Q: What does HSE06 (partly with r²SCAN force constants) + T-matrix and Boltzmann transport give for S on a lattice site (S$_\text{Si}$) in diamond cubic Si (q = +1, 1 unpaired spin, without phonon-carrier scattering) (remark: the same calculation in r2SCAN missed its lab check on dopants that give free carriers; leaves out scattering by the defect's spin or reorientation; from a small supercell, whose images affect the defect strongly)?
A: The threshold defect concentration (lowering the lattice thermal conductivity at 300 K by 10%) is 2.2e+18 cm⁻³ and the threshold defect concentration (lowering the lattice thermal conductivity at 300 K by 50%) is 4.6e+19 cm⁻³.

Task: estimate the r²SCAN + T-matrix and Boltzmann transport result for C on Si's site in zinc-blende GeSi [F-43m] (ordered model, neutral) (remark: this method missed its lab check; the real, disordered material conducts heat much less well).
Answer: threshold defect concentration (lowering the lattice thermal conductivity at 300 K by 10%) 2e+19 cm⁻³ and threshold defect concentration (lowering the lattice thermal conductivity at 300 K by 50%) 3.9e+20 cm⁻³

Q: What does r²SCAN + T-matrix and Boltzmann transport give for a Na-on-In substitution (Na$_\text{In}$) in zincblende InP [No. 216] (q = -2, without phonon-carrier scattering) (remark: this method missed its lab check on dopants that give free carriers; the defect's scattering is probably a little low)?
A: The threshold defect concentration (lowering the lattice thermal conductivity at 300 K by 10%) is 1.3e+18 cm⁻³ and the threshold defect concentration (lowering the lattice thermal conductivity at 300 K by 50%) is 2.2e+19 cm⁻³.

Task: estimate the r²SCAN + T-matrix and Boltzmann transport result for Ta on Ga's site in beta-Ga2O3 [C2/m] (octahedral Ga site, charge +2, no free-carrier scattering, averaged over directions) (remark: this method missed its lab check on dopants that give free carriers; the defect's scattering is probably a little low).
Answer: threshold defect concentration (lowering the lattice thermal conductivity at 300 K by 10%) 2.3e+19 cm⁻³ and threshold defect concentration (lowering the lattice thermal conductivity at 300 K by 50%) 4.4e+20 cm⁻³

Task: estimate the PBEsol (partly with r²SCAN force constants) + T-matrix and Boltzmann transport result for interstitial Fe in C [Fd-3m] (charge +1, 1 unpaired electron, no free-carrier scattering) (remark: the same calculation in r2SCAN missed its lab check on dopants that give free carriers; leaves out scattering by the defect's spin or reorientation; from a small supercell, whose images affect the defect strongly).
Answer: threshold defect concentration (lowering the lattice thermal conductivity at 300 K by 10%) 9.1e+17 cm⁻³ and threshold defect concentration (lowering the lattice thermal conductivity at 300 K by 50%) 1.2e+19 cm⁻³

Q: What does PBEsol (partly with r²SCAN force constants) + T-matrix and Boltzmann transport give for Er on C's site in 4H-SiC [P63mc] (4H polytype, quasi-cubic (k) C site, charge +2, 1 unpaired electron, Er relaxed off the site, no free-carrier scattering, averaged over directions) (remark: the same calculation in r2SCAN missed its lab check on dopants that give free carriers; the defect's scattering is probably a little low; leaves out scattering by the defect's spin or reorientation; from a small supercell, whose images affect the defect strongly)?
A: The threshold defect concentration (lowering the lattice thermal conductivity at 300 K by 10%) is 6.5e+17 cm⁻³ and the threshold defect concentration (lowering the lattice thermal conductivity at 300 K by 50%) is 1.2e+19 cm⁻³.

Task: estimate the PBEsol (partly with r²SCAN force constants) + T-matrix and Boltzmann transport result for C on O's site in monoclinic HfO2 [P21/c] (threefold O site, charge -2, no free-carrier scattering, averaged over directions) (remark: the same calculation in r2SCAN missed its lab check on dopants that give free carriers; the defect's scattering is probably a little low; the host's anharmonic force constants fit less well than usual).
Answer: threshold defect concentration (lowering the lattice thermal conductivity at 300 K by 10%) 4.9e+19 cm⁻³ and threshold defect concentration (lowering the lattice thermal conductivity at 300 K by 50%) 8.6e+20 cm⁻³

Task: estimate the PBEsol (partly with r²SCAN force constants) + T-matrix and Boltzmann transport result for phosphorus vacancies in zincblende GaP [No. 216] (q = +3, without phonon-carrier scattering) (remark: the same calculation in r2SCAN missed its lab check on dopants that give free carriers; the defect's scattering is probably a little low; a lower structure may have been missed; this charge state may not be the stable one).
Answer: threshold defect concentration (lowering the lattice thermal conductivity at 300 K by 10%) 9.8e+17 cm⁻³ and threshold defect concentration (lowering the lattice thermal conductivity at 300 K by 50%) 1.7e+19 cm⁻³

Task: estimate the HSE06 (partly with r²SCAN force constants) + T-matrix and Boltzmann transport result for a Cu-on-Al substitution (Cu$_\text{Al}$) in cubic AlP (q = -2, without phonon-carrier scattering) (remark: the same calculation in r2SCAN missed its lab check on dopants that give free carriers; the defect's scattering is probably a little low).
Answer: threshold defect concentration (lowering the lattice thermal conductivity at 300 K by 10%) 5e+18 cm⁻³ and threshold defect concentration (lowering the lattice thermal conductivity at 300 K by 50%) 8.3e+19 cm⁻³

Q: What does HSE06 (partly with r²SCAN force constants) + T-matrix and Boltzmann transport give for Mn in an interstitial position (Mn$_\text{i}$) in wurtzite AlN (charge state +1, free-carrier scattering neglected, directionally averaged) (remark: the same calculation in r2SCAN missed its lab check on dopants that give free carriers; the defect's scattering is probably a little low)?
A: The threshold defect concentration (lowering the lattice thermal conductivity at 300 K by 10%) is 9.9e+18 cm⁻³ and the threshold defect concentration (lowering the lattice thermal conductivity at 300 K by 50%) is 1.2e+20 cm⁻³.

Q: What does HSE06 (partly with r²SCAN force constants) + T-matrix and Boltzmann transport give for a Se-on-As substitution (Se$_\text{As}$) in cubic BAs [No. 216] (q = +1, without phonon-carrier scattering) (remark: the same calculation in r2SCAN missed its lab check on dopants that give free carriers)?
A: The threshold defect concentration (lowering the lattice thermal conductivity at 300 K by 10%) is 9.4e+18 cm⁻³ and the threshold defect concentration (lowering the lattice thermal conductivity at 300 K by 50%) is 1.1e+20 cm⁻³.

Q: What does HSE06 (partly with r²SCAN force constants) + T-matrix and Boltzmann transport give for tin vacancies in rutile SnO$_{2}$ (charge state -4, free-carrier scattering neglected, directionally averaged) (remark: the same calculation in r2SCAN missed its lab check on dopants that give free carriers; the defect's scattering is probably a little low; the change in the bonds probably reaches beyond the atoms calculated; a lower structure may have been missed; this charge state may not be the stable one)?
A: The threshold defect concentration (lowering the lattice thermal conductivity at 300 K by 10%) is 8.5e+18 cm⁻³ and the threshold defect concentration (lowering the lattice thermal conductivity at 300 K by 50%) is 1.1e+20 cm⁻³.

Task: estimate the PBEsol (partly with r²SCAN force constants) + T-matrix and Boltzmann transport result for N on O's site in wurtzite BeO [P63mc] (charge -1, no free-carrier scattering, averaged over directions) (remark: the same calculation in r2SCAN missed its lab check on dopants that give free carriers; the defect's scattering is probably a little low; the change in the bonds probably reaches beyond the atoms calculated).
Answer: threshold defect concentration (lowering the lattice thermal conductivity at 300 K by 10%) 6.7e+19 cm⁻³

Task: estimate the HSE06 (partly with r²SCAN force constants) + T-matrix and Boltzmann transport result for a N-on-O substitution (N$_\text{O}$) in α-Al$_{2}$O$_{3}$ (q = +5, N relaxed off-site to a vacancy–interstitial-like geometry, no electron–phonon scattering, isotropic average) (remark: the same calculation in r2SCAN missed its lab check on dopants that give free carriers; the defect's scattering is probably a little low).
Answer: threshold defect concentration (lowering the lattice thermal conductivity at 300 K by 10%) 1.6e+19 cm⁻³ and threshold defect concentration (lowering the lattice thermal conductivity at 300 K by 50%) 2.4e+20 cm⁻³

Task: estimate the r²SCAN + T-matrix and Boltzmann transport result for indium vacancies in rhombohedral ZnInGaO$_{4}$ [No. 160] (ordered host, defect charge -3, carrier scattering of phonons omitted, direction-averaged) (remark: this method missed its lab check on dopants that give free carriers; the defect's scattering is probably a little low; the real, disordered material conducts heat much less well; a lower structure may have been missed; this charge state may not be the stable one).
Answer: threshold defect concentration (lowering the lattice thermal conductivity at 300 K by 10%) 1.8e+19 cm⁻³ and threshold defect concentration (lowering the lattice thermal conductivity at 300 K by 50%) 2.6e+20 cm⁻³

Q: What does HSE06 (partly with r²SCAN force constants) + T-matrix and Boltzmann transport give for O on a lattice site (O$_\text{Ge}$) in diamond-cubic Ge (spin-1/2 defect with net charge -1, off-site O in a vacancy-interstitial-type geometry, free-carrier scattering omitted) (remark: the same calculation in r2SCAN missed its lab check on dopants that give free carriers; leaves out scattering by the defect's spin or reorientation; from a small supercell, whose images affect the defect strongly; rough, as an atom is too loosely held to be harmonic)?
A: The threshold defect concentration (lowering the lattice thermal conductivity at 300 K by 10%) is 3.4e+18 cm⁻³ and the threshold defect concentration (lowering the lattice thermal conductivity at 300 K by 50%) is 5.5e+19 cm⁻³.

Q: What does r²SCAN + T-matrix and Boltzmann transport give for F on O's site in wurtzite ZnO [P63mc] (charge +1, no free-carrier scattering, averaged over directions) (remark: this method missed its lab check on dopants that give free carriers; the defect's scattering is probably a little low)?
A: The threshold defect concentration (lowering the lattice thermal conductivity at 300 K by 10%) is 5.2e+19 cm⁻³ and the threshold defect concentration (lowering the lattice thermal conductivity at 300 K by 50%) is 8.3e+20 cm⁻³.

Task: estimate the r²SCAN + T-matrix and Boltzmann transport result for a C-on-O substitution (C$_\text{O}$) in periclase (MgO) (net charge +4, off-centre C in the optimised geometry, akin to an interstitial with an adjacent vacancy, scattering by mobile carriers omitted) (remark: this method missed its lab check on dopants that give free carriers; the defect's scattering is probably a little low).
Answer: threshold defect concentration (lowering the lattice thermal conductivity at 300 K by 10%) 1.3e+19 cm⁻³ and threshold defect concentration (lowering the lattice thermal conductivity at 300 K by 50%) 1.8e+20 cm⁻³

Task: estimate the HSE06 (partly with r²SCAN force constants) + T-matrix and Boltzmann transport result for an Au-on-Si substitution (Au$_\text{Si}$) in β-Si$_{3}$N$_{4}$ (charge state -3, off-center Au, phonon-carrier scattering neglected, directionally averaged) (remark: the same calculation in r2SCAN missed its lab check on dopants that give free carriers; the defect's scattering is probably a little low; this method makes the pure crystal's conductivity far too high; a defect's relative effect may be much too large).
Answer: threshold defect concentration (lowering the lattice thermal conductivity at 300 K by 10%) 1e+18 cm⁻³ and threshold defect concentration (lowering the lattice thermal conductivity at 300 K by 50%) 1.9e+19 cm⁻³

Task: estimate the r²SCAN + T-matrix and Boltzmann transport result for F in an interstitial position (F$_\text{i}$) in bixbyite In$_{2}$O$_{3}$ (q = -1, without phonon-carrier scattering) (remark: this method missed its lab check on dopants that give free carriers; the defect's scattering is probably a little low).
Answer: threshold defect concentration (lowering the lattice thermal conductivity at 300 K by 10%) 1.7e+20 cm⁻³

Task: estimate the HSE06 (partly with r²SCAN force constants) + T-matrix and Boltzmann transport result for Ru on B's site in zinc-blende BP [F-43m] (charge +1, no free-carrier scattering) (remark: the same calculation in r2SCAN missed its lab check on dopants that give free carriers; from a small supercell, whose images affect the defect strongly).
Answer: threshold defect concentration (lowering the lattice thermal conductivity at 300 K by 10%) 1.2e+18 cm⁻³ and threshold defect concentration (lowering the lattice thermal conductivity at 300 K by 50%) 2.9e+19 cm⁻³

Q: What does r²SCAN + T-matrix and Boltzmann transport give for S on N's site in wurtzite GaN [P63mc] (charge +1, no free-carrier scattering, averaged over directions) (remark: this method missed its lab check on dopants that give free carriers; the defect's scattering is probably a little low)?
A: The threshold defect concentration (lowering the lattice thermal conductivity at 300 K by 10%) is 1.6e+19 cm⁻³ and the threshold defect concentration (lowering the lattice thermal conductivity at 300 K by 50%) is 2.9e+20 cm⁻³.

Task: estimate the r²SCAN + T-matrix and Boltzmann transport result for a B-on-Zr substitution (B$_\text{Zr}$) in baddeleyite (ZrO$_{2}$) (q = -1, B relaxed off-site to a vacancy–interstitial-like geometry, no electron–phonon scattering, isotropic average) (remark: this method missed its lab check on dopants that give free carriers; the defect's scattering is probably a little low; the host's anharmonic force constants fit less well than usual).
Answer: threshold defect concentration (lowering the lattice thermal conductivity at 300 K by 10%) 3.5e+19 cm⁻³ and threshold defect concentration (lowering the lattice thermal conductivity at 300 K by 50%) 5e+20 cm⁻³

Task: estimate the r²SCAN + T-matrix and Boltzmann transport result for Ni in an interstitial position (Ni$_\text{i}$) in c-BN (uncharged) (remark: this method missed its lab check; rough, as a distortion around the defect is nearly unstable).
Answer: threshold defect concentration (lowering the lattice thermal conductivity at 300 K by 10%) 1.7e+18 cm⁻³ and threshold defect concentration (lowering the lattice thermal conductivity at 300 K by 50%) 2.3e+19 cm⁻³